- SrScSb in P4/nmm, #129, Hf replacing Sc, 1 in every 8 substituted: mBEEF density of electronic states g(E) within roughly 0.4 eV on either side of the Fermi level 0.864 states/eV per atom
- Mg2PtGaO6 in R3, #146, Cd replacing Ga, 1 in every 4 substituted: r2SCAN+D3(BJ) density of electronic states g(E) within roughly 0.4 eV on either side of the Fermi level 0.457 states/eV per atom
- TaIr in Pmma, Hf substituting for Ta (site 1 of 2), 1 in 12: HSEsol density of electronic states g(E) within roughly 0.4 eV on either side of the Fermi level 0.597 states/eV per atom
- Mg2IrCuO6 in R3, #146, neutral missing Mg atom (site 1 of 2), 40-atom supercell: rev-vdW-DF2 density of electronic states g(E) within roughly 0.4 eV on either side of the Fermi level 0.582 states/eV per atom
- Si2C in Cm, N substituting for C (site 3 of 4), 25% N: HISS density of electronic states g(E) within roughly 0.4 eV on either side of the Fermi level 0.087 states/eV per atom
- VMoMn4 in F-43m, #216, neutral vanadium antisite on the Mo site, 24-atom supercell: DFT (LDA) density of electronic states g(E) within roughly 0.4 eV on either side of the Fermi level 1.471 states/eV per atom
- W3O8 in P2/c, #13, Ta replacing W (site 1 of 2), x_Ta = 16.7%: DFT-HSE06 (remark: doubtful: the average over energy may be far from the value at the Fermi level itself, and can even change the other way) density of electronic states g(E) within roughly 0.4 eV on either side of the Fermi level 0.240 states/eV per atom
- ZnInPO in Pmc21: DFT-r2SCAN density of electronic states g(E) within roughly 0.4 eV on either side of the Fermi level 0.076 states/eV per atom
- TiMoPd6 in Pmm2, #25, neutral missing Pd atom (site 3 of 4), 32-atom supercell: rMS-RPBEl density of electronic states g(E) within roughly 0.4 eV on either side of the Fermi level 0.663 states/eV per atom
- Ba2AuAg3Sn4 in P-4m2, #115, Pd replacing Au, 1 in every 4 substituted: DFT-PBEsol density of electronic states g(E) within roughly 0.4 eV on either side of the Fermi level 0.481 states/eV per atom
- Pd6ZnBi in P4/mmm, #123, neutral Zn antisite on the Bi site, 32-atom supercell: vdW-DF3-opt2 density of electronic states g(E) within roughly 0.4 eV on either side of the Fermi level 0.784 states/eV per atom
- CaNi2In2 in I4/mmm, #139, neutral Ca antisite on the Ni site, 25-atom supercell: DFT-HSE06 density of electronic states g(E) within roughly 0.4 eV on either side of the Fermi level 0.460 states/eV per atom